First-principles data

Crystal	Space group	System	Functional	Remark	Result
NiV2	Fmmm	-	r²SCAN	-	density of states within about 0.2 eV of the Fermi level 0.971 states/eV per atom; mean Fermi velocity 3.439 10⁵ m/s
MgSr2Ba	P4mm	on the lattice of BaSr2Zn	MS2	-	density of states within about 0.2 eV of the Fermi level 1.146 states/eV per atom; mean Fermi velocity 2.396 10⁵ m/s
Pd5NiGeSi2	Amm2	-	HSE	-	density of states within about 0.2 eV of the Fermi level 0.164 states/eV per atom
BiSnIn2Cu	P3m1	-	GGA-PBEsol	-	density of states within about 0.2 eV of the Fermi level 0.520 states/eV per atom
AuBaO2	P63/mmc	-	HISS	-	density of states within about 0.2 eV of the Fermi level 1.441 states/eV per atom
Pd2YbSi2	I4/mmm	-	GGA-PBEsol	-	density of states within about 0.2 eV of the Fermi level 0.537 states/eV per atom
AuCuY2	Fm-3m	-	HSE	-	density of states within about 0.2 eV of the Fermi level 0.430 states/eV per atom; mean Fermi velocity 5.605 10⁵ m/s
Pd3AuW2	Pmm2	-	LDA	-	density of states within about 0.2 eV of the Fermi level 0.531 states/eV per atom
Gd3Te2Se	P-3m1	-	GGA-PBEsol	not the ground state	density of states within about 0.2 eV of the Fermi level 1.452 states/eV per atom; spin polarisation near the Fermi level -66.14 %; shear modulus (Hill average) 33.18 GPa; Young's modulus (Hill average) 85.15 GPa; elastic constant C11 108.6 GPa; elastic constant C12 32.45 GPa
AuSb2	Pnnm	on the lattice of PdSb2	r²SCAN	-	density of states within about 0.2 eV of the Fermi level 0.434 states/eV per atom
V2TiScP2	I4mm	on the lattice of ScZrV2P2	GGA-PBEsol	-	density of states within about 0.2 eV of the Fermi level 0.420 states/eV per atom
Ta8Ga	I4/mmm	-	r2SCAN+SOC	-	density of states within about 0.2 eV of the Fermi level 0.898 states/eV per atom
IrLaCa2Sr	P4/mmm	-	GGA-PBEsol	-	density of states within about 0.2 eV of the Fermi level 0.734 states/eV per atom; shear modulus (Hill average) 19.46 GPa; Young's modulus (Hill average) 49.67 GPa; elastic constant C11 62.48 GPa; elastic constant C12 15.18 GPa; elastic constant C13 20.40 GPa
InAuNi	Imma	+2% uniaxial strain along [010]	BLYP	-	density of states within about 0.2 eV of the Fermi level 0.368 states/eV per atom; energy relative to the unstrained cell 1.330 meV/atom; uniaxial stress, positive in tension 1.091 GPa
Ni2Nb	Fd-3m	-	r²SCAN	-	density of states within about 0.2 eV of the Fermi level 1.672 states/eV per atom
Nb2WC3	Amm2	-	mBEEF	-	density of states within about 0.2 eV of the Fermi level 0.569 states/eV per atom
TaWS2Se2	P-6m2	-	r2SCAN+D3(BJ)+SOC	-	density of states within about 0.2 eV of the Fermi level 0.363 states/eV per atom
VWTiC3	P3m1	-0.5% biaxial strain in the (10-10) plane	rev-vdW-DF2	-	density of states within about 0.2 eV of the Fermi level 0.473 states/eV per atom
WSi2C3	P3m1	-	TM	-	density of states within about 0.2 eV of the Fermi level 0.277 states/eV per atom
Fe5W3	P4/mmm	at 4.5 GPa	LDA	-	density of states within about 0.2 eV of the Fermi level 1.045 states/eV per atom; spin polarisation near the Fermi level -7.21 %; largest spin moment on one atom 1.695 μB
ordered MoIn0.5Ga0.5O3	Pm	-	rev-vdW-DF2+U	-	density of states within about 0.2 eV of the Fermi level 0.060 states/eV per atom; largest spin moment on one atom 1.864 μB
ZnAuPd	I4mm	+0.75% biaxial strain in the (001) plane	HSE	-	density of states within about 0.2 eV of the Fermi level 0.283 states/eV per atom; mean Fermi velocity 9.935 10⁵ m/s; energy relative to the unstrained cell 0.556 meV/atom; mean in-plane stress, positive in tension 0.800 GPa
Y2SiTe	I41/amd	-	LDA	-	density of states within about 0.2 eV of the Fermi level 0.211 states/eV per atom
ZnCuPd	I4mm	on the lattice of PdAuZn	r2SCAN-L	-	density of states within about 0.2 eV of the Fermi level 0.361 states/eV per atom; mean Fermi velocity 7.273 10⁵ m/s
AgNi2Cr	P4/mmm	-	GGA-PBEsol	-	density of states within about 0.2 eV of the Fermi level 0.849 states/eV per atom; mean Fermi velocity 3.156 10⁵ m/s; shear modulus (Hill average) 80.89 GPa; Young's modulus (Hill average) 213.7 GPa; elastic constant C11 367.4 GPa; elastic constant C12 92.99 GPa
TiIr	P4/mmm	-	LDA	-	density of states within about 0.2 eV of the Fermi level 1.027 states/eV per atom; mean Fermi velocity 4.148 10⁵ m/s; Drude plasma energy (mean over directions) 6.267 eV; Drude plasma energy (in the basal plane) 5.836 eV; Drude plasma energy (along c) 7.050 eV; resistivity times mean free path, ρλ (mean over directions) 6.240 10⁻¹⁶ Ω m²
MnTe2	P-3m1	-	rVV10	-	density of states within about 0.2 eV of the Fermi level 0.569 states/eV per atom; mean Fermi velocity 4.318 10⁵ m/s; spin polarisation near the Fermi level 24.94 %; shear modulus (Hill average) 14.70 GPa; Young's modulus (Hill average) 38.82 GPa; elastic constant C11 68.98 GPa
NbTi5C3	P31m	-	r²SCAN	-	density of states within about 0.2 eV of the Fermi level 0.797 states/eV per atom
omega-phase Ti	-	+0.75% uniaxial strain along [0001]	HSEsol	-	density of states within about 0.2 eV of the Fermi level 0.467 states/eV per atom; mean Fermi velocity 2.297 10⁵ m/s; energy relative to the unstrained cell 1.053 meV/atom; uniaxial stress, positive in tension 2.219 GPa
NbWS4	Amm2	-	AM05	-	density of states within about 0.2 eV of the Fermi level 0.435 states/eV per atom
GaMg3	Pm-3m	-	HSEsol	-	density of states within about 0.2 eV of the Fermi level 0.347 states/eV per atom; mean Fermi velocity 10.53 10⁵ m/s
Al3NiPtRh	P3m1	-4.5% biaxial strain in the (0001) plane, other dimensions held	BEEF-vdW	-	density of states within about 0.2 eV of the Fermi level 0.487 states/eV per atom; energy relative to the unstrained cell 82.43 meV/atom; mean in-plane stress, positive in tension -23.84 GPa